Calculated properties

Compound & Case & Theory & Remark & Result \\
\hline
Al(Me-amd)(CH3) adsorbed on Al/Cu-terminated θ-CuAl2(101) & Me-amd: N,N'-dimethylacetamidinate & RPBE//rev-vdW-DF2 & the same calculation in rev-vdW-DF2 missed its lab check & formation energy (against Al(s), CH4(g), NH3(g) and H2(g)) 4.91 eV \\
Ir(C2H4)2Cp adsorbed on Ir(111) precovered with 5.6 CO per nm² & 1.61 nm² cell & rev-vdW-DF2 & this method missed its lab check on clean surfaces & formation energy (against Ir(C2H4)2Cp(g)) -0.96 eV; change in adsorption energy from the clean surface (positive if weaker) 0.11 eV \\
NH2 adsorbed on Ru(10-15) precovered with 2.4 Me-amd per nm² & 1.69 nm² cell, Me-amd: N,N'-dimethylacetamidinate & r2SCAN+rVV10//rev-vdW-DF2 & the same calculation in rev-vdW-DF2 missed its lab check on clean surfaces & formation energy (against NH3(g) and H2(g)) -0.89 eV \\
SiHOC(CH3)(CHC(CH3)(O)) adsorbed on Rh(100) & - & r2SCAN+rVV10//rev-vdW-DF2 & the same calculation in rev-vdW-DF2 missed its lab check; some starts fell apart, so it may be short-lived & formation energy (against CH4(g), H2O(g), SiH4(g) and H2(g)) 1.60 eV \\
adsorbed Ni(CH$_2$CHCH$_2$)(CH$_2$CHCH) on Al-terminated NiAl(100) & - & rev-vdW-DF2 & this method missed its lab check & formation energy (against Ni(s), CH4(g) and H2(g)) 3.39 eV \\